Computed values

When the gas-phase dissociative electron attachment e⁻ + Si(OH)(OtBu) → Si(OtBu)⁻ + OH is calculated with CCSD(T)//ωB97X-D3(BJ) (remark: not checked against measurements), the thermodynamic threshold (T = 0 K) is 4.91 eV.

We ran rev-vdW-DF2 on the reaction Al(CH3)2Cl* + CuCl* → Al(CH3)2Cl2* + Cu* on Al-terminated θ-CuAl2(001) (remark: further bonds break past the saddle) and found that its r(Cu···Cl) of the scissile bond in the transition structure is 2.73 Å, its TS Al···Cl distance (bond formation) is 2.71 Å, its TS imaginary mode frequency with a frozen slab (absolute value) is 117 cm-1, its net Bader charge of the adsorbate at the transition state is -1.75 e and its ZPE correction to E<sub>a</sub>,fwd is 0.00 eV.

When an intermediate of the gas-phase ligand exchange TiI4 + BH3 → TiHI3 + BH2I (singlet, with both the old and the new bonds) is calculated with ωB97M-V//ωB97X-D3(BJ) (remark: not checked against measurements), the ΔH(298 K) relative to separated reactants is -69.1 kJ/mol.

When a Ga atom (bonded to 4 O; 3.33 Å from the defect) at interstitial H (charge -1; as a hydroxyl; nearest metals Zn at 2.4 Å, Zn at 2.5 Å, Zn at 2.6 Å, In at 3.1 Å and Ga at 3.3 Å) in low-density a-InGaZnO<sub>4</sub> (ρ = 5.24 g/cm³) is calculated with LAK on r2SCAN geometries (remark: such values missed their lab check; a learned potential made the glass; metals trap two of the electrons, and in HSE06 such forms are almost never as stable as charge +1; includes a lasting rearrangement of the glass; the sign means little, as η is near 1), the ⁷¹Ga NMR quadrupolar coupling parameter C_Q is -14.1 MHz.

When the oxidative addition Ni(PF<sub>3</sub>)<sub>3</sub>(g) + SiH<sub>4</sub>(g) → NiH(SiH<sub>3</sub>)(PF<sub>3</sub>)<sub>3</sub>(g) is calculated with ωB97X-D3(BJ) (remark: a species has a lower, rearranged form; a species is a high-lying triplet, not what would really form), the Hirshfeld charge on Ni in the product is -0.13 e.

When the reaction 3 Al(CH3CH(CH2)CH3)3(g) + RhF6(g) → RhAl(s) + 2 AlF3(g) + 9 CH3C(CH2)CH3(g) + 9/2 H2(g) is calculated with ωB97M(2) with measured sublimation enthalpies and rev-vdW-DF2's formation energy of the solid (remark: the same calculation in ωB97M-V missed its lab check), the ΔH_298K for the reaction is -13.36 eV.

We ran ωB97M-V/C-PCM//B3LYP-D4 on the aqueous reaction HF + H16OSi10 (SMILES O[SiH]1[SiH]2[SiH2][SiH]3[SiH2][SiH]([SiH2]2)[SiH2][SiH]1[SiH2]3) → H17FOSi10 (SMILES O[SiH](F)[SiH]1[SiH2][SiH]2[SiH2][SiH2][SiH2][SiH]([SiH2]2)[SiH2]1) (undissociated species, c = 1 mol/L, pure H2O as implicit solvent only) (remark: checked against only a few measurements) and found that its Δ<sub>r</sub>G(25 °C) is -92.9 kJ/mol.

We ran RPBE//rev-vdW-DF2 on CHCHCHC/IrAl(110) with mixed Al/Ir termination (remark: the same calculation in rev-vdW-DF2 missed its lab check) and found that its E<sub>form</sub> using CH<sub>4</sub> gas and H<sub>2</sub> gas as references is 6.03 eV.

When the reaction SiIN(CH3)2* → SiN(CH3)2* + I* on Si-terminated TiSi(210) (axes b < c < a) is calculated with harmonic transition-state theory on rev-vdW-DF2 (remark: this method missed its lab check on barriers), the log10 of the forward rate constant in s⁻¹ at 200 °C is 12.3, the log10 of the forward rate constant in s⁻¹ at 300 °C is 12.3, the log10 of the forward rate constant in s⁻¹ at 400 °C is 12.3 and the log10 of the site-normalized backward rate constant in s⁻¹ at unit coverages, 300 °C is 12.4.

We ran r2SCAN+rVV10 on Al(NMe2)3 adsorbed on bare α-Al2O3(0001) (0.73 intact molecules per nm²) (remark: not checked against measurements; partly dissociated, with a bond stretched by over 18%; counts from the monomer, though the vapour can be largely dimers) and found that its E<sub>ads</sub> (negative for stable adsorption) is -6.55 eV.

When an O atom (neighbours Ga at 1.85 Å (which has 3 O), Ga at 1.91 Å (5 O), Ga at 1.95 Å (5 O); 2.91 Å from the defect) at an O vacancy (charge +1; the missing O was bonded to 3 Ga; nearest metals Ga at 1.7 Å, Ga at 2.0 Å, Ga at 2.3 Å, Ga at 3.1 Å and Ga at 3.6 Å) in Ga<sub>2</sub>O<sub>3</sub> (amorphous) is calculated with r2SCAN (remark: not checked against measurements; a learned potential made the glass; this form is never the stable one in HSE06), the A<sub>iso</sub>(¹⁷O) is -51.8 MHz, the ¹⁷O hyperfine coupling A<sub>xx</sub> (smallest-magnitude principal value) is -40.2 MHz, the intermediate-magnitude principal value of the ¹⁷O hyperfine tensor is -40.4 MHz and the principal ¹⁷O HFCC (largest in magnitude) is -74.8 MHz.

When the band of the rock of CH3 bonded to C (mixed with the wag of CH2 bonded to C and Si; C-C stretch of CH2 bonded to C and Si; the higher in wavenumber of 2 such; one mode per cell) at the reacting site after the step O-H* + Si(nPr)Cl3 → O-Si(nPr)Cl2* + HCl on (101) surface of α-cristobalite SiO<sub>2</sub> with 4.9 Q³ silanols/nm² (1.6 nm² surface cell) is calculated with rev-vdW-DF2 (remark: not checked against measurements; the product may have lower forms), the IR intensity per cell with the field normal to the surface is 0.1 km/mol.

When SiH<sub>4</sub> on bare (11-20)-oriented 4H-SiC (0.93 intact molecules per nm²) is calculated with r2SCAN+rVV10 (remark: at best metastable, as a reacted form is lower in r2SCAN+rVV10), the net Bader charge of the adsorbate is -0.01 e and the VL shift upon adsorption is -0.60 eV.

When Li-B co-doped wurtzite ZnO with 16.7% Li and 16.7% B on the cation sites (single-domain, fully relaxed Zn<sub>32</sub>Li<sub>8</sub>B<sub>8</sub>O<sub>48</sub> supercell, one special quasi-random structure) is calculated with r2SCAN+rVV10 (remark: not checked against measurements), the piezoelectric tensor element e33 is 1.35 C/m², the piezoelectric tensor element e31 is -0.48 C/m², the piezoelectric tensor element e15 is -0.38 C/m² and the thin-film piezoelectric stress constant e31,f (clamped) is -1.17 C/m².

When the elementary step IrH(PF<sub>3</sub>)<sub>3</sub>* → IrH(PF<sub>3</sub>)<sub>2</sub>* + PF<sub>3</sub>* on Si-terminated IrSi(011) (b < a < c setting) is calculated with harmonic transition-state theory on optB88-vdW//rev-vdW-DF2 (remark: the same calculation in rev-vdW-DF2 missed its lab check on barriers), the log10 of the forward rate constant in s⁻¹ at 200 °C is 4.0, the log10 of the forward rate constant in s⁻¹ at 300 °C is 5.7, the log10 of the forward rate constant in s⁻¹ at 400 °C is 6.9 and the log10 of the site-normalized backward rate constant in s⁻¹ at unit coverages, 300 °C is -0.3.

When the Σ3 asymmetric [1-10] tilt GB with boundary planes (44-5) and (-2-27) in CsCl-type RuAl is calculated with PBEsol (remark: not checked against measurements), the grain boundary energy per unit area is 0.895 J m-2.

We ran ωB97M-V/SMD//B3LYP-D4 on Si(OH)<sub>3</sub>-OB(OH)<sub>2</sub> (solvent: water) (reactant, before attack at the bond written as a dash) and found that its Wiberg bond order (WBO) of the silicon–oxygen bond to the leaving group is 0.67, its intrinsic atomic orbital partial charge on the central silicon atom is 1.98 e, its leaving-oxygen IAO charge is -0.89 e, its HOMO level is -11.565 eV and its LUMO energy level (E<sub>LUMO</sub>, potentially a diffuse state) is 0.490 eV.

We ran rev-vdW-DF2 on MeCp adsorbed on Ir(111) precovered with 5.6 CO per nm² (supercell area of 1.61 nm²) (remark: this method missed its lab check on clean surfaces; the clean surface's cell may differ in width) and found that its ΔΔE_ads vs. clean surface (positive = weaker binding) is 0.34 eV.

When the V + Fe system (two neutral atoms in free space) (energy: CM frame, scattering: classical, potential: repulsive part, state: lowest found) is calculated with scalar-relativistic PBE0 (remark: not checked against measurements), the diffusion cross section at 100 eV is 2.78 Å², the diffusion cross section at 300 eV is 1.76 Å², the diffusion cross section at 1000 eV is 0.989 Å² and the diffusion cross section at 3000 eV is 0.509 Å².

We ran r2SCAN on an O atom (bonded to 2 In and 2 Zn; 3.37 Å from the defect) at interstitial H (charge -1; as a hydroxyl; nearest metals Zn at 2.4 Å, Zn at 2.4 Å, Zn at 2.6 Å, In at 2.6 Å and In at 2.7 Å) in a-InGaZnO (In:Ga:Zn = 3:1:2) (remark: such values missed their lab check; a learned potential made the glass; it may ionize in a larger cell; metals trap two of the electrons, and in HSE06 such forms are almost never as stable as charge +1) and found that its ¹⁷O C_Q is 3.07 MHz and its asymmetry η<sub>Q</sub> of the quadrupole coupling tensor is 0.82.

When an O atom (bonded to 4 Ga; 3.27 Å from the defect) at an O vacancy (charge +2; the missing O was bonded to 2 Ga and 1 Zn; nearest metals Ga at 2.0 Å, Zn at 2.4 Å, Ga at 2.9 Å, Ga at 3.0 Å and Ga at 3.1 Å) in a-Ga-Zn-O (cation ratio Ga:Zn = 5:1) is calculated with r2SCAN (remark: such values missed their lab check; a learned potential made the glass; includes a lasting rearrangement of the glass), the ¹⁷O C_Q is 2.93 MHz and the asymmetry η<sub>Q</sub> of the quadrupole coupling tensor is 0.57.

We ran r2SCAN on (10-10) surface of hexagonal close-packed ruthenium with one adsorbed nitrogen atom per surface cell (as-cut d<sub>12</sub> = 0.78 Å, 92 Å² surface cell) (remark: not checked against measurements) and found that its fraction of reflected electrons with conserved in-plane wavevector is 0.64 and its electron band-switching probability on reflection is 0.56.

When the reaction Mo(MeCp)(CO)2(NO) → O* + C8H7MoNO2* (Mo(MeCp)(CO)2(NO) = dicarbonyl(methylcyclopentadienyl)(nitrosyl)molybdenum) at a full inhibitor layer of bis(dimethylamino)dimethylsilane (bound by SiMe2(NMe2)2 → SiC4H12N* + C2H6N*; 1.1 per nm²), less one molecule per cell, on clean TiN (100) facet (1.78 nm² surface unit cell, gas-phase pressure of 10 Pa) is calculated with transition-state theory on optB88-vdW//r2SCAN+rVV10 (remark: not checked against measurements; an unconfirmed saddle; its electronic state is in doubt; with estimated vibrations), the base-10 logarithm of the per-site net rate in s⁻¹ at 150 °C, assuming no competing reactions is 4.2, the base-10 logarithm of the per-site net rate in s⁻¹ at 250 °C, assuming no competing reactions is 4.1 and the base-10 logarithm of the per-site net rate in s⁻¹ at 350 °C, assuming no competing reactions is 3.9.

We ran B2GP-PLYP-D3(BJ)//ωB97X-D3(BJ) on the gas-phase dissociative ionization e⁻ + Mo(iPrCp)H → Mo(iPrCp) + H⁺ + 2 e⁻ (remark: not checked against measurements; a ground state's spin is unsure) and found that its thermodynamic threshold (T = 0 K) is 16.83 eV.

We ran ωB97M-V//ωB97X-D3(BJ) on the gas-phase protolysis Cu(dmap)2 + HCl → Cu(dmap)Cl + Hdmap (Hdmap: 1-dimethylamino-2-propanol, dmap: 1-dimethylamino-2-propoxide) (remark: this method missed its lab check on transition metals' reaction enthalpies) and found that its heat of reaction ΔH at 298 K is -8.6 kJ/mol, its ΔG<sub>rxn</sub> (100 °C, 1 bar) is -35.3 kJ/mol, its ΔG<sub>rxn</sub> (200 °C, 1 bar) is -42.4 kJ/mol, its ΔG<sub>rxn</sub> (300 °C, 1 bar) is -49.4 kJ/mol and its ΔG<sub>rxn</sub> (400 °C, 1 bar) is -56.2 kJ/mol.

We ran CCSD(T)//ωB97X-D3(BJ) on the gas-phase dissociative electron attachment e⁻ + TiBr → Ti + Br⁻ (remark: not checked against measurements; a ground state's spin is unsure) and found that its thermodynamic threshold (T = 0 K) is 0.31 eV.

When the aqueous cleavage of the Si-C bond of Si(OH)3-CH2SiH3 (a cluster model of SiC or SiCO) by NH2O⁻ (3 further explicit waters, etchant at 1 mol/L, associative path) is calculated with LC-ωPBE-D3(BJ)/SMD//B3LYP-D4 (remark: this method missed its lab check), the free energy of the pre-reaction complex with respect to the isolated reactants at 25 °C is -22.7 kJ/mol, the Gibbs energy of activation Δ‡G for TS1 measured from the isolated reactants (formation of the Si-O bond, 25 °C) is 22.4 kJ/mol, the ΔG of the adduct intermediate with respect to the separate reactants at 25 °C is 14.7 kJ/mol, the relative free energy of TS2 at 25 °C (Si-C cleavage and H transfer, separated reactants taken as zero) is 118.1 kJ/mol and the Gibbs energy ΔG of the post-reactive complex relative to the reactants at infinite separation (25 °C) is -79.5 kJ/mol.

We ran r2SCAN+rVV10//rev-vdW-DF2 on the reaction CH3CCH3* → CH3CCH2* + H* on Al-terminated γ-TiAl(110) (remark: the same calculation in rev-vdW-DF2 missed its lab check; the slab's lower magnetic state isn't used) and found that its activation energy from the adsorbed reactant is 0.88 eV.

When the etch step *GeF2 + HCl(g) → *GeF2-Cl + H (on 1 O) (HCl splitting its H-Cl bond) on fluorinated rutile GeO2(110), with 5.6 terminal F and 5.6 bridging F per nm² (at a site with one Ge that starts bonded to O at 1.84, O at 1.84, O at 1.86, O at 1.86, F at 1.92 and F at 1.92 Å, 1.07 nm² cell) is calculated with RPBE//r2SCAN+rVV10 (remark: not checked against measurements; sensitive to the slab's thickness), the adsorption energy E<sub>ads</sub> before reaction (negative = exothermic) is 0.02 eV.

We ran PBE0-D3(BJ) on gaseous CuCl(C2Me2) (C2Me2: 2-butyne) and found that its Cu-L bond length (L bound through Cl) is 2.073 Å, its Cu-L bond length (L bound through C) is 1.987 Å, its q<sub>IAO</sub> of the central Cu is 0.71 e and its QTAIM charge on the central Cu is 0.56 e.

We ran HSE06//r2SCAN+rVV10 on Si0.5Ge0.5(100), with OH on each dimer's Si and H on its Ge, on alternate sides of the row, after replacing 0.8 OH per nm² by F (1.23 nm² supercell) (remark: one random arrangement of the alloy; r2SCAN+rVV10 missed its lab check on level shifts) and found that its change in the vacuum level from the unmodified surface, with potentials aligned deep in the slab is 0.22 eV.

We ran PBE0-D3(BJ) on gaseous InMe2Br and found that its molecular dipole moment is 3.72 D, its highest occupied molecular orbital (HOMO) energy is -7.34 eV, its calculated HOMO–LUMO gap is 6.06 eV, its ZPE correction to the electronic energy is 188.2 kJ/mol, its standard molar entropy at 298 K is 380 J/(mol K) and its harmonic ν̃ of the most intense IR band is 754 cm-1.